Computed values

## low-density amorphous InGaZnO4 (5.24 g/cm³), Zn atom (neighbours O at 1.89, 1.90 and 1.99 Å; nearest metal In at 3.30 Å; 2.07 Å from the defect) at an O vacancy (charge +2; the missing O was bonded to 1 Ga and 2 Zn; nearest metals Zn at 2.1 Å, Zn at 3.1 Å, Zn at 3.3 Å, Zn at 3.4 Å and In at 3.4 Å)
LAK on r²SCAN geometries results
remark: such values missed their lab check; a learned potential made the glass; includes a lasting rearrangement of the glass
zinc-67 quadrupolar coupling C_Q: 47.7 MHz
η (EFG): 0.57